First-principles data

Formula & Case & Method & Remark & log10 of the forward rate constant from the adsorbed state (s⁻¹) at 250 °C \\
\hline
amorphous SiO2 surface with an OH density of 4.1 nm⁻² & reaction O-H* + SiH(NMe2)3 → O-Si(NMe2)3* + H2 (SiH(NMe2)3 = tris(dimethylamino)silane), cell footprint 1.45 nm², gas pressure set to 10 Pa & transition-state theory on HSE06-D3(BJ)//r2SCAN+rVV10 & r2SCAN+rVV10 missed its lab check on sticking probabilities; one patch of a glass that a learned potential made; the slab has a lower form; with estimated vibrations & -4.4 \\